{"compound": "(110) tetragonal ordered Cd0.5Hg0.5S surface", "space_group": "I-42d", "system": "4.1-Å-thick slab", "method": "PET-OMat-S (machine-learned potential)", "γ_surf [J/m^2]": 0.20}
{"compound": "(100) orthorhombic Hg2MgSe3 surface", "space_group": "Imm2", "system": "10.8-Å-thick slab", "method": "DFT-HSE06", "γ_surf [J/m^2]": 0.26}
{"compound": "(101) tetragonal PdRh4Ta5 surface", "space_group": "P4/mmm", "system": "5.6-Å-thick slab", "method": "DFT-PBEsol", "γ_surf [J/m^2]": 2.88}
{"compound": "(11-20) ilmenite-type zinc metastannate surface", "system": "10.6-Å-thick slab", "method": "DFT-r2SCAN", "remark": "doubtful: the cell isn't fully relaxed", "γ_surf [J/m^2]": 1.42}
{"compound": "(11-20) hexagonal AlAuTi surface", "space_group": "P-6m2", "system": "10.9-Å-thick slab", "method": "DFT-HSE06", "remark": "doubtful: it includes the strain energy of another functional's geometry", "γ_surf [J/m^2]": 1.80}
{"compound": "Sc2Cu2Sn", "space_group": "Cmmm", "system": "(100) surface, 8.3 Å film", "method": "DFT-PBEsol", "γ_surf [J/m^2]": 1.71}
{"compound": "(110) orthorhombic MoTa3Si2 surface", "space_group": "Fmm2", "system": "8.7-Å-thick slab", "method": "r2SCAN+SOC", "remark": "doubtful: it includes the strain energy of another functional's geometry", "γ_surf [J/m^2]": 2.60}
{"compound": "RbVO3", "space_group": "Pbcm", "system": "(010) surface, 5.7 Å film", "method": "BLYP", "remark": "doubtful: it includes the strain energy of another functional's geometry", "γ_surf [J/m^2]": 0.15}